Within r2SCAN+D3(BJ), monoclinic ordered ReMoS1.5Te2.5 (No. 6) is found to have a mean distance from the Re site to its first shell of neighbours of 2.592 Å.